First-principles data

HSE06 predicts that a Mnᵢ-B_{Si} pair in silicon (charge +1, spin 5/2, about C3v symmetry, nucleus: Si with 4 Si at 2.35 to 2.36 Å, 4.64 Å from the atom with the most spin, mean of 3 alike) (remark: the isotropic part lacks core polarization) has a smallest-magnitude principal value of the ²⁹Si hyperfine tensor of -1.31 MHz, an intermediate-magnitude principal value of the ²⁹Si hyperfine tensor of -1.39 MHz and a largest-magnitude principal value of the ²⁹Si hyperfine tensor of -2.21 MHz.